Simulation summary

PET-OMat-S (machine-learned potential) run on NbTiCN in P3m1 finished: heat of formation = -0.79 eV/atom